Ga3AlN4 (space group Pm, No. 6), Pm chemical order, 42% hetero-pairs | GFN1-xTB (tight binding) | energy relative to the Pm order with 38% unlike pairs: -3.969 meV/atom
MgZn3O4 (space group Cm, No. 8), P3m1-type ordering | rigid-ion Morse (force field) | energy relative to the Pm order with 38% unlike pairs: 0.498 meV/atom